First-principles data

| Formula | Space group | System | Method | Remark | Formation enthalpy [eV] |
|---|---|---|---|---|---|
| NbN | I4_1md | H(i)⁰ defect, N-rich limit, 36-atom supercell | r²SCAN | doubtful: it includes the strain energy of another functional's geometry | 1.39 |
| MoN | P6_3/mmc | V(N)⁰ defect, N-rich limit, 32-atom supercell | GGA-PBE | - | 1.23 |
| FePdSi4 | R-3m | neutral Pd vacancy, 24-atom cell, from the pure elements | r²SCAN | - | 2.86 |
| ZrTi3N4 | Pm-3m | neutral Ti vacancy, 32-atom cell, from the pure elements | GGA-PBEsol | - | 3.58 |
| SnCuO2 | Pm | V(Cu)⁰ defect (site 1 of 3), 24-atom cell, chemical potentials of the pure elements | MACE-MPA-0 (machine-learned potential) | - | 1.05 |
| Cu | Fm-3m | neutral C interstitial, 27-atom cell, from the pure elements | DFT-LDA | - | 2.89 |
| MoNbTe4 | P-6m2 | V(Nb)⁰ defect, 24-atom cell, chemical potentials of the pure elements | DFT-LDA | doubtful: it includes the strain energy of another functional's geometry | 2.63 |
| ordered Hf0.125Ti0.875Si | Pm | V(Si)⁰ defect (site 7 of 8), 32-atom cell, chemical potentials of the pure elements | r²SCAN | - | 2.74 |
| TaMoS3Te | P3m1 | V(Te)⁰ defect, 24-atom cell, chemical potentials of the pure elements | PBE+D3(BJ) | - | 2.33 |
| TaWN2 | Imm2 | V(Ta)⁰ defect, 32-atom cell, chemical potentials of the pure elements | GGA-PBEsol | - | 0.22 |
| GaAl4P5 | Imm2 | neutral Ga interstitial, 30-atom cell, from the pure elements | PET-OMat-S+D3(BJ) (machine-learned potential) | - | 3.00 |
| MgZnO2 | Cm | neutral Mg vacancy (site 3 of 4), 32-atom cell, from the pure elements | GGA-PBE | - | 7.89 |
| Y2Sc3InN6 | Pm | V(Y)⁰ defect (site 1 of 2), 36-atom cell, chemical potentials of the pure elements | GGA-PBE | - | 8.42 |
| InGa3P2As2 | Pmm2 | V(P)⁰ defect (next to 2 Ga and 2 In), 32-atom supercell at +1% (001) epitaxial strain ({001} in tetragonal indexing), pure-element chemical potentials | MACE-MPA-0 (machine-learned potential) | - | 2.07 |
| A15 V3Ir | - | neutral vanadium antisite on the iridium site, V-rich limit, 32-atom supercell | DFT-LDA | doubtful: it includes the strain energy of another functional's geometry | -0.24 |
| paraelectric SbSI | - | V(S)⁰ defect, 24-atom cell, chemical potentials of the pure elements | SevenNet-0+D3(BJ) (machine-learned potential) | - | 1.47 |
| Na2Cu4S3 | C2/m | V(S)⁰ defect (site 3 of 3), 36-atom cell, chemical potentials of the pure elements | vdW-DF-cx | doubtful: it includes the strain energy of another functional's geometry | 2.91 |
| spinel Sn3N4 | - | V(Sn)⁰ defect (4-fold site), Sn-rich limit, 28-atom supercell | GGA-PBE | doubtful: it includes the strain energy of another functional's geometry | 7.90 |
| SnO2 | P4_2/nmc | V(O)⁰ defect, Sn-rich limit, 24-atom supercell | SevenNet-0 (machine-learned potential) | - | 0.96 |
| HfSeTe | P3m1 | V(Se)⁰ defect (site 3 of 3), 36-atom cell, chemical potentials of the pure elements | PET-OMAD-S (machine-learned potential) | doubtful: it includes the strain energy of another functional's geometry | 3.68 |
| SrZrN2 | R-3m | V(Zr)⁰ defect, 28-atom cell, chemical potentials of the pure elements | revPBE | doubtful: it includes the strain energy of another functional's geometry | 10.53 |
| B2 CoFe | - | V(Co)⁰ defect, Co-rich limit, 32-atom supercell | GGA-PBEsol | - | 1.64 |
| PbSnSTe | R3m | V(Sn)⁰ defect, 28-atom cell, chemical potentials of the pure elements | r2SCAN+rVV10 | doubtful: it includes the strain energy of another functional's geometry | 1.45 |
| Cu3TeS3Cl | R3m | neutral Cu vacancy, 32-atom cell, from the pure elements | PBE+D3 | doubtful: it includes the strain energy of another functional's geometry | 0.55 |
| InGaSb2 | P-4m2 | neutral Sb vacancy (next to 2 Ga and 2 In), 24-atom cell, from the pure elements | GGA-PBE | - | 1.91 |
| Bi3Te2Se | P3m1 | neutral Bi vacancy (site 4 of 6), 36-atom cell, from the pure elements | PBE+D4 | doubtful: it includes the strain energy of another functional's geometry | 2.26 |
| CdZn2O3 | P3m1 | neutral Cd vacancy (site 2 of 2), 36-atom cell, from the pure elements | revPBE | doubtful: it includes the strain energy of another functional's geometry | 4.36 |
| tetradymite-type Sb2SeTe2 | - | V(Sb)⁰ defect, referenced to the elemental phases, 35 atoms per supercell, biaxial ε∥ = +2% in (0001) | PET-OMAD-S+D3(BJ) (machine-learned potential) | - | 1.38 |
| AlIn2GaO6 | P-6m2 | V(In)⁰ defect, 40-atom cell, chemical potentials of the pure elements | r²SCAN | doubtful: it includes the strain energy of another functional's geometry | 9.72 |
| Sb6Se4Te5 | P1 | Te(Se)⁰ defect (site 2 of 4), 30-atom cell, chemical potentials of the pure elements | SevenNet-l3i5+D3(BJ) (machine-learned potential) | - | 0.31 |
| BeZn2S3 | P3m1 | Be(i)⁰ defect, 24-atom cell, chemical potentials of the pure elements | PET-OMat-S (machine-learned potential) | - | 3.41 |
| ordered SnS1.5Te0.5 | R-3m | V(Te)⁰ defect, 24-atom cell, chemical potentials of the pure elements | PBE+D3(BJ) | doubtful: it includes the strain energy of another functional's geometry | 0.93 |